Calculated properties

Formula  Space group  Method  Result
Bi3Sn3Sc10  P-62m, No. 189  r2SCAN meta-GGA  DOS(EF) 0.59 per eV per atom
Ir3MgY2Si4  P-4m2, No. 115  r2SCAN meta-GGA  spectral width of the indefinite-permittivity range 0.00 eV; mean imaginary dielectric constant ε₂ due to interband transitions at wavelengths of 800 to 2500 nm 38